formula; symmetry; system; functional; remark; result
wurtzite zinc oxide; P63mc; +0.8% uniaxial strain along [1-100]; MACE-MPA-0 (machine-learned potential); -; "E_strain 0.283 meV/atom; σ (uniaxial, tension positive) 0.915 GPa"
Zr2MoRh3; R-3m; +3% biaxial strain in the (0001) plane, other dimensions held; PET-OMat-S (machine-learned potential); -; "E_strain 36.62 meV/atom; mean biaxial stress (tension positive) 10.74 GPa"
Ge4Si; Imma; -1% biaxial strain in the (010) plane; SevenNet-l3i5 (machine-learned potential); -; "E_strain 1.799 meV/atom; mean biaxial stress (tension positive) -1.261 GPa"
delafossite copper indium oxide; R-3m; +1% biaxial strain in the (0001) plane; revPBE; -; "E_strain 1.454 meV/atom; mean biaxial stress (tension positive) 1.549 GPa"
wurtzite GaN; P63mc; -1% uniaxial strain along [1-100]; DFT (PBE); -; "E_strain 1.056 meV/atom; σ (uniaxial, tension positive) -2.777 GPa"
Ti8CN3; P2/m; +3% uniaxial strain along [010]; GFN1-xTB (tight binding); doubtful: it relaxed to a cell whose proportions differ from the given one's by over 8%; "E_strain 7.481 meV/atom; σ (uniaxial, tension positive) 6.082 GPa"
CdZn5S6; P3m1; +1% biaxial strain in the (0001) plane; Stillinger-Weber (force field); -; "E_strain 1.574 meV/atom; mean biaxial stress (tension positive) 1.260 GPa"
PbBaZr2O6; P4/mmm; +1% uniaxial strain along [100]; DFT (PBEsol); -; "E_strain 1.129 meV/atom; σ (uniaxial, tension positive) 2.682 GPa"
Hf2TiN3; P-3m1; +4.5% biaxial strain in the (0001) plane; PET-OMAD-S (machine-learned potential); -; "E_strain 49.44 meV/atom; mean biaxial stress (tension positive) 16.59 GPa"
WSeTe; -; freestanding sheet, +1.2% biaxial strain in its plane; Stillinger-Weber (force field); -; "E_strain 3.776 meV/atom; mean normal membrane stress (tension positive) 1.453 N/m"
W3MoSe8; Pmm2; +3% uniaxial strain along [010]; PET-OMat-S+D3(BJ) (machine-learned potential); -; "E_strain 2.704 meV/atom; σ (uniaxial, tension positive) 1.351 GPa"
wurtzite beryllium oxide; -; +1% biaxial strain in the (0001) plane, other dimensions held; r2SCAN meta-GGA; -; "E_strain 2.415 meV/atom; mean biaxial stress (tension positive) 5.546 GPa"